Computed values

trigonal Sn$_3$Zr$_2$SSe$_9$ in P3m1 was studied in AK13, where its calculated VBM–CBM gap equals 0.86 eV.

tetragonal Mg$_2$RuCu in P4/mmm ((110)-plane biaxial strain: +3%, cell clamped out of plane) was studied in HISS, where its calculated VBM–CBM gap equals 0.00 eV.